First-principles data

beta-GaO(OH) (#31) was studied in DFT (r2SCAN), where its a-axis lattice thermal conductivity at 300 K (r2SCAN, phonon BTE) equals 17.11 W/m·K, its κ$_{ph}$(300 K) parallel to b from the Peierls–Boltzmann equation at the r²SCAN level equals 9.86 W/m·K, its lattice thermal conductivity along [001] at 300 K obtained by solving the BTE with r2SCAN force constants equals 10.46 W/m·K, its phonon mean free path at which the normalized cumulative κ$_L$ reaches 0.5 (BTE with r2SCAN, T = 300 K) equals 32.6 nm, its isotopically pure average lattice thermal conductivity at 300 K (r2SCAN, BTE) equals 12.59 W/m·K and its fractional four-phonon contribution to the inverse lifetime of heat-carrying phonons at 300 K from Boltzmann transport theory at the r2SCAN level equals 4.5 %.